| Compound | Symmetry | Method | Electron effective mass [electron masses] |
|---|---|---|---|
| Na2LaO6I | R-3, rhombohedral | r2SCAN+rVV10 | 0.81 |